DFT results

Calculations on the In_Fe defect in FeUBa₃Se₆ (R3̄c) (substitution level 1/4) with LDA (remark: not the ground state) yield a density of states within about 0.4 eV of the Fermi level of 0.956 states/eV per atom, a spin polarisation near the Fermi level of 49.52 %, a net spin moment of the cell of 16.56 μB and a largest spin moment on one atom of 2.819 μB. Calculations on Sn substituting for Ta (site 1 of 2) in HfTa2MoC4 (I-4m2) (25% Sn) with EV93 yield a density of states within about 0.4 eV of the Fermi level of 0.317 states/eV per atom. Calculations on the I_Te defect in Cu₃MoTe₄ (P4̄3m) (substitution level 1/16) with r2SCAN+SOC yield a density of states within about 0.4 eV of the Fermi level of 0.718 states/eV per atom. With HSE06, we obtain for Ga₂PSb (C2/m) a density of states within about 0.4 eV of the Fermi level of 0.341 states/eV per atom. Calculations on the La_Ba defect in Cu₂Pt₃Ba (P6/mmm) (substitution level 1/6) with PBEsol yield a density of states within about 0.4 eV of the Fermi level of 0.490 states/eV per atom. Calculations on SnTiNb₂S₄Se₄ (C2/m) with rMS-RPBEl yield a density of states within about 0.4 eV of the Fermi level of 0.356 states/eV per atom. With r2SCAN, we obtain for the neutral V_Sr defect in AlZnSrBa (R3m) (supercell of 28 atoms) a density of states within about 0.4 eV of the Fermi level of 0.912 states/eV per atom. Calculations on Ru₂Mn₄Nb₅Hf (I4mm) (well-separated dopants) with HSE06 yield a density of states within about 0.4 eV of the Fermi level of 0.280 states/eV per atom.